Calculated properties

We ran rev-vdW-DF2 on an ordered monolayer of the phosphonic acid C18H39O3P (R-PO(OH)2 → RPO3* + H2, R = octadecyl) on (111) face of bare aluminum (remark: not checked against measurements; a thicker slab binds a little more weakly; a small difference, which magnifies errors) and found that its reaction energy per added molecule (on going from 3.63 to 4.15 per nm², negative if favourable) is -4.9 eV. We ran rev-vdW-DF2 on an ordered monolayer of the thiol C4H10S (R-SH → RS* + H*, R = butyl, H* on a surface anion) on unfunctionalized GaN(10-10) (remark: not checked against measurements; a small difference, which magnifies errors) and found that its reaction energy per added molecule (on going from 2.43 to 3.04 per nm², negative if favourable) is -3.0 eV and its reaction energy per added molecule (on going from 3.04 to 4.06 per nm², negative if favourable) is -2.8 eV. We ran BEEF-vdW on rev-vdW-DF2 geometries on an ordered monolayer of the silanetriol C11H24O3Si (O-H* + R-Si(OH)3 → O-Si(OH)2R* + H2O, R = undec-10-enyl) on hydroxylated α-Al2O3(0001) surface with 15.3 bridging OH groups per nm² (remark: not checked against measurements; the silanes aren't cross-linked; a small difference, which magnifies errors) and found that its reaction energy per added molecule (on going from 3.41 to 5.11 per nm², negative if favourable) is 0.6 eV. When an ordered monolayer of the phosphonic acid C6H2F5O3P (R-PO(OH)2 → RPO3H* + H*, R = pentafluorophenyl, H* on a surface anion) on bare monoclinic WO3(001) is calculated with optB88-vdW on rev-vdW-DF2 geometries (remark: not checked against measurements; a small difference, which magnifies errors; at one density or more, protons moved, so the layer isn't quite the equation's product), the reaction energy per added molecule (on going from 1.84 to 3.69 per nm², negative if favourable) is -2.7 eV. We ran rev-vdW-DF2 on an ordered monolayer of the thiol C6HF5S (R-SH → RS* + ½ H2, R = pentafluorophenyl) on unfunctionalized NiAl(110) (remark: not checked against measurements; a small difference, which magnifies errors) and found that its reaction energy per added molecule (on going from 2.89 to 3.46 per nm², negative if favourable) is -1.3 eV and its reaction energy per added molecule (on going from 3.46 to 4.33 per nm², negative if favourable) is -0.8 eV. When an ordered monolayer of the alcohol C8H18O (R-OH → RO* + ½ H2, R = octyl) on unfunctionalized RuAl(110) is calculated with BEEF-vdW on rev-vdW-DF2 geometries (remark: not checked against measurements; r2SCAN+rVV10's magnetism here may be an artefact; a small difference, which magnifies errors), the reaction energy per added molecule (on going from 3.19 to 3.99 per nm², negative if favourable) is -1.8 eV and the reaction energy per added molecule (on going from 3.99 to 5.32 per nm², negative if favourable) is -0.2 eV. When an ordered monolayer of the alkyne C12H5F17 (C-H* + R-C≡CH → C-CH=CHR*, R = 1H,1H,2H,2H-perfluorodecyl) on diamond(111) with each outermost C atom bearing one H is calculated with BEEF-vdW on rev-vdW-DF2 geometries (remark: not checked against measurements; a small difference, which magnifies errors), the reaction energy per added molecule (on going from 2.61 to 3.04 per nm², negative if favourable) is -2.3 eV and the reaction energy per added molecule (on going from 3.04 to 3.65 per nm², negative if favourable) is -1.5 eV. When an ordered monolayer of the carboxylic acid C19H38O2 (R-COOH → RCOO* + ½ H2, R = octadecyl) on bare Re(0001) is calculated with rev-vdW-DF2 (remark: not checked against measurements; a small difference, which magnifies errors), the reaction energy per added molecule (on going from 3.81 to 4.36 per nm², negative if favourable) is -3.0 eV and the reaction energy per added molecule (on going from 4.36 to 5.08 per nm², negative if favourable) is -2.3 eV. When an ordered monolayer of the thiol C8H18S (R-SH → RS* + H*, R = octyl, H* on a surface anion) on unfunctionalized MgO(100) is calculated with optB88-vdW on rev-vdW-DF2 geometries (remark: not checked against measurements; a small difference, which magnifies errors; at one density or more, protons moved, so the layer isn't quite the equation's product), the reaction energy per added molecule (on going from 3.25 to 3.79 per nm², negative if favourable) is -1.3 eV and the reaction energy per added molecule (on going from 3.79 to 4.55 per nm², negative if favourable) is -1.9 eV. When an ordered monolayer of the amine C6H7N (R-NH2 → RNH2*, R = phenyl) on (111) face of bare rhodium is calculated with r2SCAN+rVV10 on rev-vdW-DF2 geometries (remark: not checked against measurements; a small difference, which magnifies errors; at one density or more, not every molecule is bonded to the surface), the reaction energy per added molecule (on going from 4.02 to 4.60 per nm², negative if favourable) is -0.6 eV. When an ordered monolayer of the thiol C4H10S (R-SH → RS* + H*, R = butyl, H* on a surface anion) on uncovered (0001) surface of the hexagonal phase of La2O3 is calculated with BEEF-vdW on rev-vdW-DF2 geometries (remark: not checked against measurements; a small difference, which magnifies errors; at one density or more, includes a rearrangement of the surface), the reaction energy per added molecule (on going from 2.99 to 3.74 per nm², negative if favourable) is -2.3 eV and the reaction energy per added molecule (on going from 3.74 to 4.99 per nm², negative if favourable) is 1.5 eV. When an ordered monolayer of the amine C6H7N (R-NH2 → RNH2*, R = phenyl) on bare tetragonal SrTiO3(001), TiO2-ended is calculated with optB88-vdW on rev-vdW-DF2 geometries (remark: not checked against measurements; a small difference, which magnifies errors; at one density or more, not every molecule is bonded to the surface), the reaction energy per added molecule (on going from 3.30 to 4.95 per nm², negative if favourable) is -1.0 eV.